First-principles data

With r2SCAN, we obtain for a Zn atom (bonded to 4 O; 2.85 Å from the defect) at an O vacancy (charge 0; the missing O was bonded to 1 In and 2 Zn; nearest metals Zn at 1.6 Å, Zn at 1.7 Å, In at 1.8 Å, Zn at 2.8 Å and In at 3.0 Å) in amorphous InGaZnO_x (In/Ga/Zn molar ratio 1/1/4) (remark: such values missed their lab check; a learned potential made the glass) a ⁶⁷Zn quadrupolar coupling constant C_Q of -15.2 MHz and an electric field gradient asymmetry parameter of 0.60.